DFT results

We ran r2SCAN on Ag at the coincidence interface of Rh(111) with Ta-terminated WC-type TaN(0001) (most stable site, one solute atom per 1.00 nm², matched at 16:13 surface cells, rotated by 13.9°, TaN strained by 1.5% and 1.5%) (remark: an idealized interface, with no sites tried inside the TaN) and found that its shortest Ag-Rh distance from the solute is 2.71 Å, its Bader charge of the Ag solute is 0.04 e, its Hirshfeld magnetic moment of the Ag solute is 0.00 μB and its Voronoi volume of the Ag solute is 14.9 Å³.